DFT results

K2HgPbO4 [P2/m]; HSE06; calculated band gap 1.4 eV
HgHfF6 [R-3]; DD-r²SCANH; calculated band gap 9.1 eV